Formula	Case	Method	Remark	Excess energy of the relaxed damaged cell over the undamaged cell [eV]
AlF3	Al PKA, α-AlF3 structure, bonded to 6 F, 176-atom cell at 0 K, kicked along [1 -0.81 -0.19 0.09], 38° from pointing at a bonded neighbour, on a line that passes 1.0 Å from the F atom 3.4 Å ahead, one trajectory after a recoil of 42.8 eV	PBEsol on r2SCAN geometries	not checked against measurements	5.22
HfO2	Hf PKA, monoclinic baddeleyite structure, axes a < b < c, β = 99°, bonded to 7 O, 192-atom cell at 0 K, kicked along [-0.6 -0.44 1], 25° from pointing at a bonded neighbour, on a line that passes 0.9 Å from the O atom 2.0 Å ahead, one trajectory after a recoil of 17.2 eV	PBEsol on r2SCAN geometries	not checked against measurements	2.78